Calculations on C$_{15}$H$_{19}$ClN$_2$OS (No. 2) with r2SCAN+rVV10 shifted to the HSE06 gap yield a refractive index at 589 nm (at 22° from a) of 1.71, a refractive index at 589 nm (at 18° from b) of 1.78 and a refractive index at 589 nm (at 44° from c) of 1.89.